DFT results

[DFT (r2SCAN)] tau-MnAl (P4/mmm), Sc substituting for Al, 1 in 16: average DOS within approximately ±0.4 eV of the Fermi level = 0.560 states/eV per atom, spin polarization P close to the Fermi level = -40.93 %, total spin moment per cell = 42.62 μ_B, maximum local spin moment = 2.887 μ_B
[vdW-DF-cx] rhombohedral Ga5CdIn2Se6S2 (R3m), short dopant–dopant distance: computed widest gap in the density of states around E_F = 0.590 eV, computed E_LUMO − E_HOMO = 0.590 eV